Computed values

Task: estimate the r²SCAN+rVV10 result for Fm-3m tantalum carbide (100) grown on Fm-3m magnesium oxide (100).
Answer: shortest distance across the interface 2.42 angstrom and interfacial dipole shift 0.945 eV

Q: What does r²SCAN+rVV10 give for Pm-3m ruthenium aluminide (110) grown on R3c Ag3AsSe3(11-20)?
A: The shortest distance across the interface is 2.42 angstrom and the interfacial dipole shift is 0.0537 eV.

Task: estimate the r²SCAN+rVV10 result for Pnma SrNbO3(010) grown on Fm-3m calcium sulfide (100).
Answer: shortest distance across the interface 2.51 angstrom and interfacial dipole shift -0.775 eV

Q: What does r²SCAN+rVV10 give for P63/mmc Nb2AlC(0001) grown on Fm-3m magnesium oxide (100)?
A: The shortest distance across the interface is 2.56 angstrom and the interfacial dipole shift is 2.67 eV.

Q: What does r²SCAN+rVV10 give for Pm-3n Nb3Pt(100) grown on R-3c indium fluoride (10-14)?
A: The shortest distance across the interface is 2.08 angstrom and the interfacial dipole shift is -2.33 eV.

Task: estimate the r²SCAN+rVV10 result for P21/m zirconium tritelluride (101) grown on P21/c hafnium oxide (111), fit 2.
Answer: shortest distance across the interface 2.21 angstrom and interfacial dipole shift 0.260 eV

Task: estimate the r²SCAN+rVV10 result for Fm-3m titanium carbide (100) grown on Fm-3m cadmium oxide (100).
Answer: shortest distance across the interface 2.13 angstrom and interfacial dipole shift 0.452 eV

Q: What does r²SCAN+rVV10 give for Fm-3m YH2(110) on R3m GeTe(11-20)?
A: The shortest distance across the interface is 2.78 angstrom and the interfacial dipole shift is -2.57 eV.

Q: What does r²SCAN+rVV10 give for Im-3m iron(110) grown on P42/mnm magnesium fluoride (100)?
A: The shortest distance across the interface is 2.11 angstrom and the interfacial dipole shift is 0.241 eV.

Q: What does r²SCAN+rVV10 give for Fm-3m Ir(111) on Fm-3m CaO(100)?
A: The shortest distance across the interface is 2.32 angstrom and the interfacial dipole shift is 2.93 eV.

Q: What does r²SCAN+rVV10 give for P63/mmc AuSn(10-11) grown on F-43m gallium nitride (110), fit 2?
A: The shortest distance across the interface is 2.20 angstrom and the interfacial dipole shift is -0.0770 eV.

Q: What does r²SCAN+rVV10 give for Fm-3m PbTe(100) on P6222 CrSi2(10-10)?
A: The shortest distance across the interface is 2.62 angstrom.